DFT results

rhodium monosilicide in Pnma, No. 62, Mg incorporated on the Si sublattice (Mg(Si)), chemical-potential range limited by precipitation of the pure elements or by vacancies forming spontaneously, without other compounds as competing phases / PBEsol on r2SCAN geometries (remark: not checked against measurements) / Mg impurity formation energy in the Rh-rich limit, referenced to bulk Mg: -0.16 eV / Mg impurity formation energy in the Si-rich limit, referenced to bulk Mg: 1.61 eV
niobium diboride in P6/mmm, No. 191, Sn incorporated on the B sublattice (Sn(B)) / PBEsol on r2SCAN geometries (remark: not checked against measurements) / solution energy of Sn relative to bulk Sn and bulk B: 8.44 eV
cobalt monosilicide in P213, No. 198, I trapped at a vacancy of Co, I coordination: 6 Co + 7 Si, one Si shifted from Si site to Co site, includes vacancy creation, reference states: gaseous I2 for I, pure element for removed Co / PBEsol on rescaled r2SCAN geometries (remark: not checked against measurements) / solution energy E_sol excluding zero-point energy: 9.02 eV / heat of solution with the ZPE correction calculated in r2SCAN: 9.06 eV
ruthenium monosilicide in Pm-3m, No. 221, Ge incorporated on the Si sublattice (Ge(Si)) / r²SCAN (remark: not checked against measurements) / solution energy of Ge relative to bulk Ge and bulk Si: 1.00 eV